{"compound": "Ta4NbMo5", "space_group": "P4/mmm", "system": "(110) surface, 6.8 Å film", "method": "vdW-DF2", "remark": "doubtful: it includes the strain energy of another functional's geometry", "surface energy [J/m²]": 2.4}
{"compound": "(100)-oriented Cs₂PdH₄ surface", "space_group": "P4₂/mnm", "system": "thickness t = 15.3 Å", "method": "LDA", "remark": "doubtful: it includes the strain energy of another functional's geometry", "surface energy [J/m²]": 0.2}
{"compound": "(112̄0)-oriented HfTi₃Bi₂P₂ surface", "space_group": "P3m1", "system": "thickness t = 5.5 Å", "method": "PBEsol", "surface energy [J/m²]": 1.6}
{"compound": "ScHf3C2S2", "space_group": "P3m1", "system": "(11-20) surface, 5.0 Å film", "method": "HSE06", "remark": "doubtful: it includes the strain energy of another functional's geometry", "surface energy [J/m²]": 2.4}